formula  space group  case  functional  remark  initial-state Ge 2p binding-energy shift from the perfect crystal (one atom 1.3 Å from the defect's centre) [eV]  initial-state Ge 2p binding-energy shift from the perfect crystal (one atom 2.2 Å from the defect's centre) [eV]  initial-state Ge 2p binding-energy shift from the perfect crystal (mean over 2 atoms 3.1 Å from the defect's centre, the lower in value of 2 sorts there) [eV]  initial-state Ge 2p binding-energy shift from the perfect crystal (one atom 3.1 Å from the defect's centre, the higher in value of 2 sorts there) [eV]  initial-state Ge 2p binding-energy shift from the perfect crystal (mean over 2 atoms 3.4 Å from the defect's centre) [eV]  initial-state Ge 2p binding-energy shift from the perfect crystal (one atom 3.7 Å from the defect's centre) [eV]
diamond-cubic germanium  Fd-3m, no. 227  interstitial F atom next to an interstitial O atom (F_i–O_i), +1 charge state, lattice parameters fixed at experimental values  r²SCAN  such values missed their lab check; one k-point can split like atoms by about 0.3 eV  0.68  1.01  0.15  0.24  0.28  0.13